{"formula": "AlTiOs2 (210)", "sg": "Fm-3m, #225", "xc": "GGA-PBEsol", "specific surface energy [J/m²]": 3.07}
{"formula": "TiNbB4", "sg": "P6/mmm", "xc": "r2SCAN meta-GGA", "cell volume per atom [Å³ per atom]": 8.9}
{"formula": "Na2W2O7", "sg": "C2", "xc": "r2SCANh", "calculated min. direct gap [eV]": 4.61, "crystal density [g/cm³]": 5.62}
{"formula": "Cs6AuCd", "sg": "Amm2", "case": "(011) surface", "xc": "r2SCAN+rVV10", "specific surface energy [J/m²]": 0.12}